DFT results

compound; symmetry; case; theory; remark; result; observed
beta-beryllium oxide; -; +1% biaxial strain in the (110) plane; G0W0+BSE; -; "binding energy of the lowest Q = 0 exciton 0.713 eV; refractive index n at 589 nm with electron-hole interaction 1.706"; "unstrained BeO (hexagonal, P63mc): refractive index 1.72 (at 589 nm); unstrained BeO (wurtzite, P63mc): exciton binding energy 175 meV, or 0.175 eV"
cubic cesium hexachlorogermanate; No. 225; -; HSE06+BSE; -; "binding energy of the lowest Q = 0 exciton 1.627 eV; photon energy of the first optically allowed exciton resonance 2.632 eV"; -
monoclinic strontium peroxide; No. 15; -; HSE06+BSE; -; "binding energy of the lowest Q = 0 exciton 2.435 eV; photon energy of the first optically allowed exciton resonance 4.618 eV; refractive index n at 589 nm with electron-hole interaction 1.855"; -
CsHO; Cmc21; on the lattice of RbHO; G0W0+BSE; -; "binding energy of the lowest Q = 0 exciton 0.670 eV; photon energy of the first optically allowed exciton resonance 5.673 eV; refractive index n at 589 nm with electron-hole interaction 1.827"; -
rhombohedral NaTlBa2Br6; No. 146; -; HSE06+BSE; -; "binding energy of the lowest Q = 0 exciton 0.935 eV; photon energy of the first optically allowed exciton resonance 4.076 eV; refractive index n at 589 nm with electron-hole interaction 2.039"; -
rhombohedral potassium hexafluoroaurate; No. 148; -; HSE06+BSE; -; "binding energy of the lowest Q = 0 exciton 4.151 eV; photon energy of the first optically allowed exciton resonance 3.182 eV"; -
rhombohedral Ba2La4SO7; No. 160; -; HSE06+BSE; doubtful; "binding energy of the lowest Q = 0 exciton 0.545 eV; refractive index n at 589 nm with electron-hole interaction 2.135"; -
rhombohedral CaAl2B2O7; No. 155; -; HSE06+BSE; -; "binding energy of the lowest Q = 0 exciton 1.194 eV; photon energy of the first optically allowed exciton resonance 5.326 eV; refractive index n at 589 nm with electron-hole interaction 1.639"; -
hexagonal KF2H; No. 194; -; QSGW+BSE; -; "binding energy of the lowest Q = 0 exciton 2.586 eV; photon energy of the first optically allowed exciton resonance 10.59 eV; refractive index n at 589 nm with electron-hole interaction 1.274"; KF2H (I4/mcm): refractive index 1.354 (single crystal, at 589 nm, in the basal plane)
hexagonal KLaO2; No. 194; -; HSE06+BSE; doubtful; "binding energy of the lowest Q = 0 exciton 0.806 eV; photon energy of the first optically allowed exciton resonance 4.469 eV; refractive index n at 589 nm with electron-hole interaction 1.947"; -
monoclinic Li2LaRhO4; No. 10; -; HSE06+BSE; doubtful; binding energy of the lowest Q = 0 exciton 1.364 eV; -
CsK2Br3; Immm; -; G0W0+BSE; -; "binding energy of the lowest Q = 0 exciton 0.924 eV; photon energy of the first optically allowed exciton resonance 6.257 eV; refractive index n at 589 nm with electron-hole interaction 1.659"; -